Calculated properties

Task: estimate the r2SCAN+rVV10 result for a self-localized electron in α-platinum(IV) oxide (space group P6<sub>3</sub>mc) (remark: no self-trapped carrier was found).
Answer: E<sub>ST</sub> 0.00 eV

Q: What does r2SCAN+rVV10 give for a self-trapped hole (STH) in Ba<sub>3</sub>I<sub>2</sub>S<sub>4</sub> (space group C2/c)?
A: The E<sub>ST</sub> is 0.36 eV, the level energy relative to the VBM (E − E<sub>VBM</sub>) is 0.92 eV and the lattice deformation energy is 0.56 eV.

Task: estimate the r2SCAN+rVV10 result for a self-localized electron in AuK<sub>2</sub>P (space group Cmcm) (remark: no self-trapped carrier was found).
Answer: E<sub>ST</sub> 0.00 eV

Task: estimate the r2SCAN meta-GGA result for a self-localized electron in OS<sub>2</sub>Y<sub>2</sub> (space group P2<sub>1</sub>/c).
Answer: E<sub>ST</sub> 0.14 eV, level position below the CBM 0.64 eV and lattice deformation energy 0.50 eV

Q: What does r2SCAN meta-GGA give for a self-trapped hole (STH) in Ag<sub>2</sub>CdGa<sub>2</sub>S<sub>8</sub>Zn<sub>3</sub> (space group P1) (remark: no self-trapped carrier was found)?
A: The E<sub>ST</sub> is 0.00 eV.

Task: estimate the r2SCAN meta-GGA result for a self-trapped hole (STH) in ordered Hf<sub>0.25</sub>Zr<sub>0.75</sub>O<sub>2</sub> (space group P1).
Answer: E<sub>ST</sub> 0.47 eV, level energy relative to the VBM (E − E<sub>VBM</sub>) 1.48 eV and lattice deformation energy 1.01 eV

Q: What does r2SCAN meta-GGA give for a self-trapped hole (STH) in CdP<sub>4</sub> (cadmium tetraphosphide) (space group P2<sub>1</sub>/c) (remark: no self-trapped carrier was found)?
A: The E<sub>ST</sub> is 0.00 eV.

Q: What does r2SCAN meta-GGA give for a self-trapped electron in Zr2N2Se (space group P63/mmc) (remark: no self-trapped carrier was found)?
A: The E<sub>ST</sub> is 0.00 eV.

Q: What does r2SCAN meta-GGA give for a self-trapped electron in SrSeO4 (space group P21/c)?
A: The E<sub>ST</sub> is 1.30 eV, the level position below the CBM is 3.69 eV and the lattice deformation energy is 2.39 eV.

Q: What does r2SCAN+rVV10 give for a self-localized electron in ordered Mg<sub>0.75</sub>Cd<sub>0.25</sub>Te (space group P-43m) (remark: no self-trapped carrier was found)?
A: The E<sub>ST</sub> is 0.00 eV.

Q: What does r2SCAN+rVV10 give for a self-trapped hole (STH) in pyrite-type magnesium ditelluride (remark: no self-trapped carrier was found)?
A: The E<sub>ST</sub> is 0.00 eV.

Q: What does r2SCAN+rVV10 give for a self-trapped hole in BiSiTe3 (space group P-31m) (remark: no self-trapped carrier was found)?
A: The E<sub>ST</sub> is 0.00 eV.

Task: estimate the r2SCAN+rVV10 result for a self-trapped electron in TeSe5 (space group C2) (remark: no self-trapped carrier was found).
Answer: E<sub>ST</sub> 0.00 eV

Task: estimate the r2SCAN+rVV10 result for a self-localized electron in o-silicon diphosphide (space group Pbam) (remark: no self-trapped carrier was found).
Answer: E<sub>ST</sub> 0.00 eV

Task: estimate the r2SCAN+rVV10 result for a self-localized electron in CuLa<sub>3</sub>Se<sub>7</sub>Sn (space group P6<sub>3</sub>) (remark: no self-trapped carrier was found).
Answer: E<sub>ST</sub> 0.00 eV

Task: estimate the r2SCAN+rVV10 result for a self-trapped hole (STH) in NH<sub>4</sub>Y(C<sub>2</sub>O<sub>4</sub>)(SO<sub>4</sub>)·H<sub>2</sub>O (space group P2<sub>1</sub>/c).
Answer: E<sub>ST</sub> 1.18 eV, level energy relative to the VBM (E − E<sub>VBM</sub>) 3.27 eV, lattice deformation energy 2.09 eV and barrier height for site-to-site hopping 1.18 eV

Q: What does r2SCAN meta-GGA give for a self-trapped electron in LiNbO3-type ZnSnO3 (space group R3c) (remark: no self-trapped carrier was found)?
A: The E<sub>ST</sub> is 0.00 eV.

Q: What does r2SCAN meta-GGA give for a self-trapped hole (STH) in BaO<sub>21</sub>V<sub>8</sub> (space group P-1)?
A: The E<sub>ST</sub> is 0.56 eV, the level energy relative to the VBM (E − E<sub>VBM</sub>) is 1.44 eV and the lattice deformation energy is 0.88 eV.

Q: What does r2SCAN meta-GGA give for a self-localized electron in monoclinic copper germanium sulfide (remark: no self-trapped carrier was found)?
A: The E<sub>ST</sub> is 0.00 eV.

Q: What does r2SCAN meta-GGA give for a self-localized electron in AgCuS (silver copper sulfide) (space group Cmcm) (remark: no self-trapped carrier was found)?
A: The E<sub>ST</sub> is 0.00 eV.

Q: What does r2SCAN meta-GGA give for a self-trapped hole in Na2UO2(P2O7) (space group Pna21)?
A: The E<sub>ST</sub> is 0.82 eV, the level energy relative to the VBM (E − E<sub>VBM</sub>) is 2.11 eV and the lattice deformation energy is 1.29 eV.

Task: estimate the r2SCAN meta-GGA result for a self-trapped hole in Mg2C3 (space group Pnnm) (remark: no self-trapped carrier was found).
Answer: E<sub>ST</sub> 0.00 eV

Q: What does r2SCAN meta-GGA give for a self-trapped electron in Ag2Mo2O7 (space group P-1)?
A: The E<sub>ST</sub> is 0.28 eV, the level position below the CBM is 0.80 eV and the lattice deformation energy is 0.52 eV.

Q: What does r2SCAN meta-GGA give for a self-localized electron in Sn<sub>2</sub>O(CN<sub>2</sub>) (tin(II) oxide carbodiimide) (space group Pccn) (remark: no self-trapped carrier was found)?
A: The E<sub>ST</sub> is 0.00 eV.

Q: What does r2SCAN meta-GGA give for a small hole polaron in CdSO₄·H₂O (space group P2₁/c)?
A: The E<sub>ST</sub> is 0.85 eV, the level energy relative to the VBM (E − E<sub>VBM</sub>) is 2.45 eV and the lattice deformation energy is 1.60 eV.

Task: estimate the r2SCAN+rVV10 result for a self-trapped hole (STH) in S<sub>2</sub>Se<sub>4</sub>W<sub>3</sub> (space group P-6m2) (remark: The perfect crystal gains by a distortion that a defect or a carrier set off in another calculation, so it is probably unstable at 0 K, and these numbers are for the undistorted form; no self-trapped carrier was found).
Answer: E<sub>ST</sub> 0.00 eV

Task: estimate the r2SCAN+rVV10 result for a self-trapped hole in BaMgBiF (space group P4/nmm) (remark: no self-trapped carrier was found).
Answer: E<sub>ST</sub> 0.00 eV

Q: What does r2SCAN meta-GGA give for a self-localized electron in Ga<sub>3</sub>N<sub>3</sub>OZn (space group P1) (remark: no self-trapped carrier was found)?
A: The E<sub>ST</sub> is 0.00 eV.

Q: What does r2SCAN+rVV10 give for a self-trapped hole (STH) in Cd<sub>2</sub>Mg<sub>2</sub>Se<sub>3</sub>Te (space group C2) (remark: no self-trapped carrier was found)?
A: The E<sub>ST</sub> is 0.00 eV.

Q: What does r2SCAN meta-GGA give for a self-trapped hole (STH) in loellingite iron diarsenide (remark: no self-trapped carrier was found)?
A: The E<sub>ST</sub> is 0.00 eV.

Q: What does r2SCAN meta-GGA give for a self-trapped electron in BiGaIr2S6 (space group P21/m) (remark: no self-trapped carrier was found)?
A: The E<sub>ST</sub> is 0.00 eV.

Task: estimate the r2SCAN+rVV10 result for a self-localized electron in AsS (arsenic monosulfide) (space group Pbcn) (remark: no self-trapped carrier was found).
Answer: E<sub>ST</sub> 0.00 eV